Calculated properties

CdI2-type Cl2Mg was studied in PET-MAD corrected by r²SCAN+rVV10, where its ΔH_fus per unit mass equals 480 kJ/kg.